Simulation summary

Formula  Space group  Case  Method  Remark  Result  experiment
TiPtSi2  Pmc21, No. 26  (010) face, film thickness 19.9 Å  GGA-PBE  -  surface energy per unit area 1.47 J/m²  -
θ-aluminum oxide  C2/m, No. 12  (110) face, film thickness 11.4 Å  vdW-DF-cx  doubtful: it includes the strain energy of another functional's geometry  surface energy per unit area 2.57 J/m²  Al2O3 (phase not stated): mean surface energy = 0.905 J/m² (face)
ordered SnS1.5Se0.5  Pm, No. 6  sheet, number of layers: 1  r²SCAN+rVV10  doubtful  EA 5.19 eV  -
TiSnS2Te2  P3m1, No. 156  neutral S vacancy (next to 3 Ti), 24-atom simulation cell  r²SCAN+D3(BJ)  -  DOS near EF (about ±0.4 eV) 0.451 states/eV per atom  -
ordered Ge1.5Si1.5N4  P-6, No. 174  neutral interstitial Ge, 28-atom supercell, elemental reference states  DFT-LDA  doubtful: it includes the strain energy of another functional's geometry  E_f 5.03 eV  -
CsICl2  R-3m  (11-20) surface, 6.0 Å film  HSE06@PBE  -  calculated Eg 3.40 eV  -
rock-salt tantalum monocarbide  Fm-3m, No. 225  neutral C vacancy, 32-atom supercell, C-rich conditions  GGA-PBEsol  -  E_f 0.72 eV  -
ordered Al0.5Ga0.5H3  Imma, No. 74  -  GGA-PBE  doubtful  atomic volume 12.2 Å³/atom  -
cubic ZIS  -  -  PET-OMAD-S (machine-learned potential)  -  ΔEf -0.66 eV atom⁻¹  -
AlGaO3  R3c, No. 161  -  r²SCAN  -  elastic stiffness constant C44 116.3 GPa; Poisson's ratio (Voigt–Reuss–Hill average) 0.270; polycrystalline longitudinal sound velocity 8.896 km/s; speed of sound (shear waves, polycrystal) 4.992 km/s; θD^el 794.0 K  -
WC-type zirconium monotelluride  -  Ti on the Zr site, 5.56% Ti doping  GGA-PBEsol  -  DOS near EF (about ±0.4 eV) 0.310 states/eV per atom  -
InAl2N3  Cmc21  -  GGA-PBEsol  -  atomic volume 12.0 Å³/atom  -
CsCl-type cesium iodide  Pm-3m, No. 221  (110) face, film thickness 9.6 Å  GGA-PBE  -  EA 1.48 eV  CsI (Pm-3m): electron affinity = 0.1 eV
GeSi5  Pmma, No. 51  B on the Si site (site 2 of 5), 1 out of 40  PET-OMat-S (machine-learned potential)  -  substitution energy E_sub 0.55 eV  -
ordered CdIn0.5Ga1.5O4  R-3m, No. 166  neutral Cd-on-Ga antisite, 28-atom supercell, elemental reference states  r²SCAN  doubtful: it includes the strain energy of another functional's geometry  E_f 3.66 eV  -
alpha-Si3N4  P31c  C substituting for N (site 1 of 4), 1 in 16  GGA-PBEsol  -  net spin magnetic moment per cell 1 Bohr magnetons; largest single-site spin moment (m_max) 0.351 Bohr magnetons  -
FeAl  Pm-3m  -  GGA-PBEsol  doubtful: it includes the strain energy of another functional's geometry  ΔEf -0.31 eV atom⁻¹  formation enthalpy = -12.2 kcal/mol (B2)
Zr2CN  R-3m, No. 166  -  r²SCAN  -  ΔEf -1.59 eV atom⁻¹  -
Cs2PbGeCl6  Fm-3m, No. 225  -  GGA-PBEsol  -  optical birefringence (extraordinary minus ordinary) 0.000  -
MgZn2O3  P3m1, No. 156  neutral O vacancy (site 5 of 6), 36-atom supercell, elemental reference states  GGA-PBEsol  -  E_f 3.82 eV  -
defect chalcopyrite mercury gallium selenide  -  neutral Se-on-Ga antisite (site 2 of 2), 35-atom simulation cell  r²SCAN  -  mean radial displacement of the defect's first coordination shell (positive outward) 0.231 Å; maximum host-atom displacement 0.327 Å  -
HfZr2SnS8  Cm, No. 8  -  r²SCAN+D3(BJ)  -  electron effective mass 0.58 m_0  -
ordered Si0.5Sn0.125Ge0.375  P-43m, No. 215  -  r²SCAN  -  atomic volume 22.7 Å³/atom  -
FeB-type LaSi  Pnma  (010) surface, 6.0 Å film  r²SCAN  -  E_vac − EF 2.96 eV  -
LiSr4Mg  I422  neutral Sr-on-Mg antisite, 24-atom cell, from the pure elements  PET-MAD-S 1.6 (machine-learned potential)  -  E_f 0.61 eV  -
ordered Cd0.5Zn0.5Se0.5Te0.5  Cm, No. 8  at a (11-20) biaxial strain of +2.25%, indices referred to the ordered structure's axes  GGA-PBE  -  calculated largest energy gap near the Fermi level 0.405 eV; calculated occupied-unoccupied gap 0.405 eV  -
ordered Hf0.5Ti0.5Si  Pmn21, No. 31  (100) face, film thickness 3.7 Å  GGA-PBE  -  mean nearest-neighbour distance 2.530 Å; slab thickness between the outermost nuclei 2.156 Å; shortest nearest-neighbor distance 2.431 Å  -
stannite Cu2HgGeS4  -  Ni on the Cu site, 1 out of 8  GGA-PBEsol  -  unit-cell parameter a 5.448 Å; unit cell dimension c 10.47 Å; average of the 4 shortest interatomic distances from the doping site 2.201 Å; volume change per atom -0.465 %  -
ordered Hf0.5Zr0.5GeO4  I-4m2, No. 119  -  GGA-PBE  -  ΔEf -2.52 eV atom⁻¹  -
tetragonal lithium metaborate  -  neutral O vacancy, 32-atom supercell, elemental reference states  SevenNet-0+D3(BJ) (machine-learned potential)  -  E_f 6.95 eV  -
ordered Sc0.6In0.4N  Immm, No. 71  Al on the Sc site (site 1 of 2), 1 out of 9  DFT-LDA  -  unit-cell parameter a 3.176 Å; length of lattice vector b 4.506 Å; unit cell dimension c 15.82 Å; average of the 6 shortest interatomic distances from the doping site 2.141 Å; volume change per atom -1.439 %  -
Fe3Co3PdPt2Ni3  Pm  -  GGA-PBEsol  doubtful: the cell and its end members may not have kept one structure  energy relative to the composition-weighted average of FeCoPtNi and FeCoPdNi in their Pm forms -7.225 meV atom⁻¹  -